DFT results

Q: What does linear response in r²SCAN give for CuGaAl in P4mm, No. 99?
A: The electron-phonon coupling λ is 0.30.

Task: estimate the linear response in r²SCAN result for Pt4Zn5Ge3 in P-42m.
Answer: electron-phonon coupling λ 0.93

Q: What does linear response in PBEsol give for Ca2HfTaN4 in R-3m?
A: The electron-phonon coupling λ is 0.90.

Q: What does linear response in r²SCAN give for NaSrPt2H6 in P4/mmm?
A: The electron-phonon coupling λ is 0.66.

Task: estimate the linear response in PBEsol result for MoAlSi in Fdd2.
Answer: electron-phonon coupling λ 0.33

Task: estimate the linear response in PBEsol result for Sr2Cu2Ga in P-3m1, No. 164.
Answer: electron-phonon coupling λ 0.32

Q: What does linear response in PBEsol give for Zr2P3S in P4mm, No. 99?
A: The electron-phonon coupling λ is 0.51.

Q: What does linear response in PBEsol give for L21 ScNi2In?
A: The electron-phonon coupling λ is 0.32.

Q: What does linear response in PBEsol give for DyRhBi in F-43m, No. 216?
A: The electron-phonon coupling λ is 0.55.

Q: What does linear response in PBEsol give for MgHg2 in I4/mmm, No. 139?
A: The electron-phonon coupling λ is 0.48.

Q: What does linear response in PBEsol give for MgPd3H in Pm-3m?
A: The electron-phonon coupling λ is 0.58.

Q: What does linear response in PBEsol give for Ti2AlO in P63/mmc, No. 194?
A: The electron-phonon coupling λ is 0.62.

Q: What does linear response in PBEsol give for Lu2AuN2 in I4/mmm, No. 139?
A: The electron-phonon coupling λ is 0.23.

Task: estimate the linear response in PBEsol result for AcTc4Si2 in Cmmm, No. 65.
Answer: electron-phonon coupling λ 0.64

Q: What does linear response in PBEsol give for InSn3Te4 in Pm-3m, No. 221?
A: The electron-phonon coupling λ is 0.51.

Task: estimate the linear response in PBEsol result for LaIr3Zn2 in P6/mmm, No. 191.
Answer: electron-phonon coupling λ 1.39